Simulation summary

* Si-terminated fluorite CoSi2(111) / 7 atomic planes of N-terminated rock-salt TaN(111) / Si-terminated fluorite CoSi2(111) junction, films in order from the bottom, supercell of 9/13/9 surface cells, strained ≤ 0.4% to match, close-packed rows of each film at 14° then 14° to those of the film below, no misorientation between the two leads: r²SCAN (remark: an idealized interface; a layer is distorted or partly rebuilt) d_interlayer (bottom CoSi2/TaN) 2.61 angstrom, nearest-neighbour Si–N spacing (minimum) between the underlying CoSi2 and the TaN 2.01 angstrom, nearest-neighbour Si–Ta spacing (minimum) between the underlying CoSi2 and the TaN 2.50 angstrom, nearest-neighbour Co–N spacing (minimum) between the underlying CoSi2 and the TaN 3.35 angstrom
* N-terminated rock-salt TaN(111) / CsCl-type RuAl(110) junction, bottom-to-top order, 12:8 surface-cell match, maximum strain 2.2%, 8° twist between close-packed rows of successive crystals: r²SCAN (remark: an idealized interface; a layer is distorted or partly rebuilt) interlayer spacing (between the lower TaN and the upper RuAl) 2.86 Å, shortest N(lower TaN)–Al(upper RuAl) interatomic distance 3.11 angstrom, shortest N(lower TaN)–Ru(upper RuAl) interatomic distance 3.33 angstrom
* the fcc Cu(111) / L12 Ni3Si(111) junction, listed from the bottom up, matched at 4:1 surface cells, strained by up to 1.6%, close-packed rows parallel: r²SCAN (remark: an idealized interface) interface interlayer spacing, Cu below, Ni3Si above 2.06 angstrom, shortest Cu–Si bond across the interface of lower Cu and upper Ni3Si 2.55 angstrom, shortest Cu–Ni bond across the interface of lower Cu and upper Ni3Si 2.49 angstrom
* CsCl-type IrAl(110) / one sheet of graphene / CsCl-type IrAl(110) junction, listed from the bottom up, matched at 4:10:4 surface cells, strained by up to 1.4%, each crystal's close-packed rows turned from the last one's by 6° then 6°, taking the sheet's zigzag rows: r2SCAN+rVV10 (remark: an idealized interface) interlayer spacing (between the graphene and the upper IrAl) 3.57 Å, shortest C-Al distance (between the graphene and the upper IrAl) 3.49 Å, shortest C-Ir distance (between the graphene and the upper IrAl) 3.69 Å
* 7 atomic planes of hcp Ru(0001) sandwiched between two fcc Ir(111) electrodes, listed from the bottom up, strained by up to 0.4%, close-packed rows parallel, the two leads twinned: r²SCAN (remark: an idealized interface) d_interlayer (Ru/top Ir) 2.17 angstrom, separation of the closest Ru–Ir atom pair across the boundary between the Ru and the upper Ir 2.68 angstrom